Within AM05, ordered Sc0.8In0.2N (I4/m) is found to have an electron band mass of 0.56 m_0.

Within DFT (LDA), a sheet of W2MoS5Se (Cm) (2 layers) is found to have an electron band mass of 0.39 m_0.

Within DFT-PBEsol, ScGaIn2O6 (R3) is found to have an electron band mass of 0.28 m_0.

Within DFT-PBEsol, Al3InGaAs5 (Pm) is found to have an electron band mass of 0.07 m_0.

Within rev-vdW-DF2, Se2S (C2) is found to have an electron band mass of 0.20 m_0.

Ge2Bi2S5 (Cm) was studied in DFT (LDA), where its electron band mass equals 0.19 m_0.

A free-standing 2D crystal of WMo2S3Se3 (Cm) (2 layers thick) was studied in PBE+D3(BJ) (remark: doubtful), where its electron band mass equals 0.72 m_0.

Within rev-vdW-DF2, boron nitride (P-6m2) is found to have an electron band mass of 0.85 m_0.

Hf2SnGeO8 (Immm) was studied in DFT-PBE, where its electron band mass equals 0.35 m_0.

Within rev-vdW-DF2, As2S2Se (I4_1md) is found to have an electron band mass of 1.03 m_0.

A free-standing 2D crystal of β-gallium(II) selenide (P6_3/mmc) (3 layers thick) was studied in PBE+D3(BJ), where its electron band mass equals 0.13 m_0.

Within r2SCAN+rVV10, a free-standing 2D crystal of W4S3O5 (Cm) (2 layers thick) is found to have an electron band mass of 0.37 m_0.